First-principles data

single Y adatom on 1L-WS2; transition-state theory on HSE06//r2SCAN+rVV10 (remark: the same calculation in r2SCAN+rVV10 missed its lab check on barriers; the prefactor is assumed, and may be tenfold off); hopping rate per path in the easiest direction at 25 °C 3300 s⁻¹; hopping rate per path in the easiest direction at 100 °C 300000 s⁻¹; hopping rate per path in the easiest direction at 250 °C 5.6e+07 s⁻¹; hopping rate per path in the easiest direction at 400 °C 1.1e+09 s⁻¹
Ni/Rh(110) (single adatom); transition-state theory on r2SCAN+rVV10 with PBEsol's prefactor (remark: this method missed its lab check on barriers; the slab's magnetism may be an artefact); hopping rate per path in the easiest direction at 25 °C 97000 s⁻¹; hopping rate per path in the easiest direction at 100 °C 2.9e+06 s⁻¹; hopping rate per path in the easiest direction at 250 °C 1.4e+08 s⁻¹; hopping rate per path in the easiest direction at 400 °C 1.2e+09 s⁻¹